formula; space group; method; interband ε2 (0.5 eV); interband ε2 (0.75 eV); interband ε2 (1 eV); interband ε2 (1.25 eV); interband ε2 (1.5 eV); interband ε2 (2 eV)
Li(O2)4; R-3m; r²SCAN+rVV10; 13; 10; 2.7; 1.8; 0.17; 0.03